r²SCAN + Landauer transport predicts that Zn at the Σ19 (331)[1-10] symmetric tilt CSL boundary in fcc Cu (substitutional solute on the Cu site, 3.59 atoms nm⁻²) (remark: this method missed its lab check on pure metals' clean boundaries; may not be converged) has a specific resistance added to the clean boundary's of 0.020 fΩ m², a specific resistance of 0.275 fΩ m², a mean electron reflection probability of 24.1 % and a Landauer conductance per area of 0.8777 ×10¹⁵ S/m².
harmonic transition-state theory on rev-vdW-DF2 predicts that the reaction Ta(CH3OH)(CH3O)4(NH)* → Ta(CH3O)4(NH)* + CH3OH* on N-terminated ε-TaN(10-11) (remark: this method missed its lab check on barriers; an earlier saddle may be higher; no saddle was found on the path) has a log10 of the forward rate constant in s⁻¹ (200 °C) of 13.0, a log10 of the forward rate constant in s⁻¹ (300 °C) of 13.1, a log10 of the forward rate constant in s⁻¹ (400 °C) of 13.1 and a log10 of the backward rate constant in s⁻¹ (300 °C, per site at unit coverages) of 0.0.
HSE06 ΔSCF on r²SCAN geometries predicts that the C-In pair (C_O–In_Hf) in monoclinic HfO₂ (charge +3, on the O site with 3 Hf at 2.04 to 2.14 Å, atom: C with 3 O at 1.40 to 1.45 Å, 1 In at 2.15 Å and 2 Hf at 2.77 to 2.82 Å, part of the defect) (remark: such values missed their lab check) has a core-level C 1s binding-energy shift (relative to interstitial C at charge +4) of -3.20 eV.
HSE gives an As vacancy near the pseudomorphic Al₀.₂₅Ga₀.₇₅As/GaAs(001) interface (d = 3.5 Å from interface 1 into GaAs, NN: 4 Ga) (remark: one site in one model; the defect moves or rebonds away from this site; not converged with the cell's size; this method missed its lab check; includes rebonding) a mass-weighted displacement ΔQ between the charge states (-1/-3) of 21.5 amu^½ Å.
r²SCAN ΔSCF on r²SCAN+rVV10 geometries predicts that a Si atom (bonded to 2 Si and 2 Ti of the surface) of reacted SiI4 (split into Si (on Si and Ti) and 4 × I (on Ti)) on bare TiSi₂ (001) substrate (C54 phase) (adsorption density 0.64 nm⁻²) (remark: its lab check passed, but had no case like this; the thin slab distorts; the surface is metastable, as it has a lower form; other products may be lower) has a core-level Si 2p3/2 binding energy (from the Fermi level, calibrated to one measured line) of 98.23 eV, a core-level Si 2p3/2 binding-energy shift (relative to the substrate's own line) of -0.74 eV, an initial-state part of the Si 2p3/2 shift (relative to the substrate's own line) of -0.73 eV and a final-state (screening) part of the Si 2p3/2 shift (relative to the substrate's own line) of -0.01 eV.
r²SCAN gives an O atom (bonded to 2 In and 2 Ga; 3.31 Å from the defect) at an O vacancy (charge 0; the missing O was bonded to 2 In and 1 Ga; nearest metals In at 1.6 Å, Ga at 1.8 Å, In at 2.7 Å, Ga at 3.0 Å and Ga at 3.3 Å) in amorphous In-Ga oxide (In:Ga = 1:2) (remark: not checked against measurements; a learned potential made the glass; with the core hole its sign may differ) an initial-state O 1s binding-energy shift (relative to its element's mean in the defect-free film) of -0.64 eV and an initial-state O 1s binding-energy shift (relative to the same atom without the defect) of -0.08 eV.
HSE gives the Ge-Se pair (Ge_Si–Se_Si) in Si-I (total magnetic moment 0 μB for q = +2 and 1 μB for q = +1) a transition level above valence band (+2/+1) of 0.56 eV and a transition level below conduction band (+2/+1) of 0.58 eV.
ωB97M-V//r²SCAN+rVV10 gives the reaction O-H* + Ni(dmap)2 → O-Ni(dmap)* + Hdmap (first ligand exchange; dmap = 1-dimethylamino-2-propoxo) on hydroxylated (101) surface of α-cristobalite SiO₂, 4.9 OH nm⁻², all single silanols (slab model with a 1.63 nm² lateral cell) (remark: r2SCAN+rVV10 missed its lab check on barriers; a lower path may exist; a spin crossing wasn't calculated) an activation barrier (from the adsorbed state) of 0.20 eV, a transition-state energy (relative to the separated reactants) of -1.61 eV, a reverse barrier (from the adsorbed products) of 0.36 eV and an overall barrier (largest rise from any state to a later one, desorption included) of 1.70 eV.
HSE predicts that a gallium vacancy near the interface of Al₂O₃ with the (0001) surface of GaN (interface 1 (Al₂O₃ on Ga-polar GaN(0001)), 3.4 Å into the GaN) (remark: one site in one model; a metastable level; this method missed its lab check) has a transition level above valence band of GaN (0/-1) of 1.56 eV, a transition level above valence band of GaN (-1/-2) of 1.82 eV and a transition level above valence band of GaN (-2/-3) of 1.60 eV.
DD-PBE0 on HSE06 geometries gives interstitial Fe in zinc-blende GaAs (F-43m) (charge +1, spin 3/2, about C3v symmetry, nucleus: Ga with 4 As at 2.45 to 2.47 Å, 4.74 Å from the atom with the most spin, mean of 3 alike) a net spin on the atom (in its Voronoi cell) of 0.005 electrons.
r²SCAN predicts that an O atom (bonded to 3 Ga; 3.50 Å from the defect) at an O vacancy with one H 2.6 Å away (charge -1; as H on metal; the missing O was bonded to 4 Ga; the metals nearest to the vacant site are Ga at 1.5 Å, Ga at 1.8 Å, Ga at 2.3 Å, Ga at 2.3 Å and Ga at 3.3 Å) in amorphous Ga₂O₃ (remark: such values missed their lab check; a learned potential made the glass; metals trap two of the electrons) has a quadrupole coupling C_Q of ¹⁷O of 7.14 MHz and a field-gradient asymmetry η of 0.38.
rev-vdW-DF2 on r²SCAN+rVV10 geometries gives one Pb atom on free-standing monolayer 1H-MoS2 with a 21.8° tilt boundary of pentagons and heptagons, with Mo-Mo bonds (remark: not checked against measurements) a barrier to pass through the sheet from where it lands of 4.44 eV.
r²SCAN+rVV10 gives polar orthorhombic (Pca21) ZrO₂ with Sn on 6.25% of the cation sites (+2% biaxially strained (001) film, disorder represented by a single Zr₃₀Sn₂O₆₄ SQS, concerted polarization flip, polar and spacer layers exchanging roles) (remark: not checked against measurements; the path passes a structure below both polar states) a switching barrier of 12.4 meV per formula unit.
r²SCAN+rVV10 predicts that the ligand transfer O* + COCl2 → O-COCl* + Cl*, which hands Cl to a top Al atom (originally bonded to 3 O) on bare a-Al₂O₃ slab (periodic surface cell, 1.11 nm² in area) (remark: not checked against measurements; a higher saddle may lie on the way; one patch of a glass that a learned potential made; the ligand ends on another atom; the saddle covers only a later part of the step) has an activation barrier (from the adsorbed state) of 0.52 eV and a transition-state energy (relative to the separated reactants) of -1.04 eV.
rev-vdW-DF2 predicts that the reaction CH4* → CH3* + H* on Si/Ti-terminated Ti5Si3(0001) (remark: the program warned about an electronic state) has a C-H distance in the transition state (breaking bond) of 1.51 Å, a magnitude of the transition state's imaginary frequency (rigid slab) of 1068 cm-1 and a zero-point correction to the forward barrier of -0.13 eV.
r²SCAN+rVV10 gives wz-ZnO with Ge and compensating vacancies on 2.08% and 2.08% of the cation lattice sites, respectively (relaxed lattice parameters and positions (zero stress), one Zn₄₆GeO₄₈ SQS, no configurational averaging) (remark: this method missed its lab check) an optical permittivity perpendicular to c of 4.35 and an optical permittivity along c of 4.42.
HSE predicts that the N-Sn pair (N_Ge–Sn_Ge) in diamond-cubic Ge (Fd-3m) (ground-state configuration in each charge state) has a change in formation energy at a hydrostatic volume change of -1.5% (charge 0) of -93 meV, a change in formation energy at a hydrostatic volume change of +1.5% (charge 0) of 86 meV, a change in formation energy at -2% biaxial strain in the (001) plane in the most favourable orientation (charge 0) of -191 meV, a change in formation energy at +2% biaxial strain in the (001) plane in the most favourable orientation (charge 0) of 124 meV, a change in formation energy at -1% strain under uniaxial stress along [110] in the most favourable orientation (charge 0) of -44 meV and a change in formation energy at +1% strain under uniaxial stress along [110] in the most favourable orientation (charge 0) of 30 meV.
HISS predicts that interstitial H near the β-Ga₂O₃(-201)/a-SiO₂ interface (5.9 Å deep in the amorphous SiO₂ measured from interface #2, number of bonds: 1 to O for charge +1 e, 1 to Si for charge -1 e) (remark: one site in one model; one charge is only metastable; its depth differs with its charge; the same calculation in HSE06 missed its lab check) has a transition level above valence band of β-Ga2O3 (+1/0) of 5.74 eV.
r²SCAN+rVV10 gives a short-circuited Ni(001)/PbZr₀.₅Ti₀.₅O₃(001)/Ni(001) capacitor with a tetragonal P4mm film (17 cation planes, PbO-terminated, ordered alloy, fcc Ni strained to the film, single domain) (remark: not checked against measurements; an interface reacted) an out-of-plane zero-field polarization of the structure in the film's middle of 84.9 μC/cm², an electric displacement field in the film's middle of 84.8 μC/cm² and an out-of-plane strain in the film's middle (relative to the bulk at the same in-plane lattice) of 0.2 %.
r²SCAN+rVV10 predicts that one H atom on free-standing graphene with a six-atom hole (one ring) whose 6 rim atoms each carry one H (at the top of the permeation barrier) (remark: changing places with one of the sheet's atoms may be far easier; changing places with one of the sheet's atoms is probably far easier) has a distance from the sheet's mid-plane of 0.01 Å, a Bader charge of H of 0.01 e, a magnetic moment in the PAW sphere of H of 0.37 μB, a shortest distance from the guest H to the sheet's H of 1.81 Å, a largest displacement of an atom of the sheet of 0.02 Å and a deformation energy of the sheet of 0.00 eV.
HSE gives the F-Sc pair (F_O–Sc_Hf) in ordered Hf₀.₅Zr₀.₅O₂ (Pc) (polar orthorhombic phase, Hf and Zr in alternate (001) planes, charge -1, spin 1/2, on the O site with 2 Hf and 1 Zr at a mean 2.11 Å, about C1 symmetry, nucleus: O with 2 Hf at 2.13 to 2.27 Å and 2 Zr at 2.14 to 2.17 Å, 2.17 Å from the atom with the most spin) an isotropic ¹⁷O hyperfine coupling a of -6.23 MHz, an axial ¹⁷O hyperfine coupling b (A∥ = a + 2b) of -5.39 MHz, a quadrupole coupling eQVzz/h of ¹⁷O of 1.20 MHz, a field-gradient asymmetry η of 0.85, a net spin on the atom (in its Voronoi cell) of 0.068 electrons and a net s spin on the atom (in its PAW sphere) of 0.001 electrons.
r²SCAN predicts that Au migration by the interstitial mechanism in cubic Y2O3 (Ia-3) (path: the lowest for long-range travel, charge -1) (remark: a rival form or path lies close; not checked against measurements) has a migration barrier at a hydrostatic volume change of -1.5% of 1.549 eV, a migration barrier at a hydrostatic volume change of +1.5% of 1.625 eV, a migration barrier at -2% biaxial strain in the (001) plane in the most favourable orientation of 1.283 eV, a migration barrier at +2% biaxial strain in the (001) plane in the most favourable orientation of 1.524 eV, a migration barrier at -1% strain under uniaxial stress along [110] in the most favourable orientation of 1.576 eV and a migration barrier at +1% strain under uniaxial stress along [110] in the most favourable orientation of 1.590 eV.
r²SCAN gives Ta diffusion along the Σ9 (114)[1-10] symmetric tilt grain boundary in bcc Mo (remark: this method missed its lab check) a migration barrier of the pair of substitutional Ta and a vacancy on Mo sites (along [1-10]) of 2.12 eV, a migration barrier of the pair of substitutional Ta and a vacancy on Mo sites (along [22-1]) of 2.18 eV and a migration barrier of the Ta interstitial or interstitialcy (along [22-1]) of 2.08 eV.
r²SCAN with HSE06 band edges predicts that Bi on C's site in B4C (Cm) (on the 2a site with 6 B neighbours at a mean 1.74 Å, in the growth that favours it most, with chemical potentials relative to the elements of 0 eV for Bi and -0.55 eV for C) (remark: not converged with the cell's size; not checked against measurements) has a formation energy with Fermi level at valence band top (charge +1) of 6.12 eV, a formation energy with Fermi level at valence band top (charge 0) of 9.27 eV, a formation energy with Fermi level at valence band top (charge -1) of 11.90 eV, a formation energy with Fermi level at valence band top (charge -2) of 15.82 eV, a formation energy with Fermi level at valence band top (charge -3) of 20.02 eV and a formation energy with Fermi level in mid gap of 8.01 eV.
HSE06 + transition-state theory with r²SCAN prefactors predicts that missing oxygen atom in the amorphous InGaZnO₄ network (sample #8, 168 atoms) (remark: a learned potential made the glass; not checked against measurements; corrected for the glass's own relaxation; a lower path may be missing) has a log10 of the defect's diffusivity in cm²/s (charge +2, at 200 °C) of -16.6, a log10 of the defect's diffusivity in cm²/s (charge +2, at 300 °C) of -14.0 and a log10 of the defect's diffusivity in cm²/s (charge +2, at 400 °C) of -12.2.
r²SCAN+rVV10 gives a zero-bias junction of w-Ga₀.₆₇Sc₀.₃₃N(0001) with N-terminated VN(111) on both sides (thickness 8 cation layers, zigzag-chain ordering of the minority cation, B1-VN strained to the film's in-plane lattice, single domain, abrupt interfaces, P pointing from the first layer to the last) (remark: not checked against measurements; an electrode reconstructed) a mean cation Bader charge in cation plane 1 of 1.70 e, a mean cation Bader charge in cation plane 2 of 1.71 e, a mean cation Bader charge in cation plane 3 of 1.70 e, a mean cation Bader charge in cation plane 4 of 1.70 e, a mean cation Bader charge in cation plane 5 of 1.69 e and a mean cation Bader charge in cation plane 6 of 1.70 e.
a mean-field microkinetic model on r²SCAN+rVV10//rev-vdW-DF2 (worse than guessing on published processes) gives thermal ALD of NiAl on Al/Ni-terminated NiAl(110) from Ni(tmeda)Cl2, then Al(CH3CH(CH2)CH3)3 (doses: 10 Pa for 2 s then 100 Pa for 10 s, with 5 s purges, tmeda: tetramethylethylenediamine) (remark: this model missed its lab check; the model has no sink for the precursor's carbon, so any that stays limits growth; the precursor may be bound too weakly, as this method favours another spin; no growth of NiAl, with solid C favoured; that may be false, as this functional puts deposition too far uphill) a net Al growth per cycle (100 °C) of 0.00 atoms/nm², a net Ni growth per cycle (100 °C) of 0.00 atoms/nm², a net Al growth per cycle (200 °C) of 0.00 atoms/nm², a net Ni growth per cycle (200 °C) of 0.00 atoms/nm², a net Al growth per cycle (400 °C) of 0.0090 atoms/nm² and a net Ni growth per cycle (400 °C) of 0.00 atoms/nm².
r²SCAN predicts that an O atom (bonded to 4 Zn; 3.10 Å from the defect) at an O vacancy holding one H (charge -1; as H on metal; the missing O was bonded to 4 Zn; nearest metals Zn at 1.7 Å, Zn at 2.0 Å, Zn at 2.3 Å, Zn at 2.7 Å and Zn at 3.3 Å) in a-GaZnO (Ga:Zn = 1:2) (remark: such values missed their lab check; a learned potential made the glass; it may ionize in a larger cell; metals trap two of the electrons, and in HSE06 such forms are almost never as stable as charge +1; includes a lasting rearrangement of the glass) has a quadrupole coupling C_Q of ¹⁷O of -2.32 MHz and a field-gradient asymmetry η of 0.57.
PBEsol at r²SCAN's lattice predicts that the N-vacancy pair (N_O–V_Sc) in bixbyite Sc₂O₃ (charge +4, C1 symmetry, local vibrational mode: the 3rd highest of 5 found about its light atoms, mostly of atoms other than the defect's N) (remark: its lab check passed, but had no case like this) has a harmonic wavenumber of 1058 cm-1.
PBEsol on HSE06 geometries predicts that an oxygen–silicon divacancy (V_O–V_Si) in zircon-type ZrSiO₄ (charge -3, spin 1/2, about Cs symmetry, nucleus: Si with 4 O at 1.63 to 1.64 Å, 2.93 Å from the atom with the most spin) (remark: the isotropic part lacks core polarization) has an isotropic ²⁹Si hyperfine coupling a of -42.8 MHz and an axial ²⁹Si hyperfine coupling b (A∥ = a + 2b) of -0.48 MHz.
G0W0@ωB97X-D3(BJ)//ωB97X-D3(BJ) gives gaseous ZnHEt (name: ethylhydridozinc) (remark: not checked against measurements) a binding energy of occupied level 2 (counted from the highest, with levels of like energy grouped) of 11.8 eV, a binding energy of occupied level 3 (counted from the highest, with levels of like energy grouped) of 12.4 eV, a binding energy of occupied level 4 (counted from the highest, with levels of like energy grouped) of 12.7 eV, a binding energy of occupied level 5 (counted from the highest, with levels of like energy grouped) of 14.5 eV, a binding energy of occupied level 6 (counted from the highest, with levels of like energy grouped) of 15.0 eV and a binding energy of occupied level 7 (counted from the highest, with levels of like energy grouped) of 16.9 eV.
a mean-field microkinetic model on RPBE//rev-vdW-DF2 (worse than guessing on published processes) predicts that thermal ALD of CuAl on Al/Cu-terminated η2-CuAl(001) (axes b < c < a) from [Cu(Me-amd)]2, then Al(CH3)3 (doses: 10 Pa for 2 s then 100 Pa for 10 s, with 5 s purges, Me-amd: N,N'-dimethylacetamidinate) (remark: this model missed its lab check; growth from the precursor alone may be false; the precursor already loosens a ligand as it lands; the model has no sink for the precursor's carbon, so any that stays limits growth; saturation is unsure, as dense layers rebuild the surface; self-limited growth, off the film's composition) has a net Al growth per cycle (100 °C) of 0.00 atoms/nm² and a net Cu growth per cycle (100 °C) of 0.20 atoms/nm².